First-principles data

r²SCAN predicts that Co8Ge3As5 in Pm, monoclinic has a Young's modulus of elasticity of 259 GPa.

r²SCAN predicts that Be2SiS2Br4 in Ibam, orthorhombic has a Young's modulus of elasticity of 13 GPa.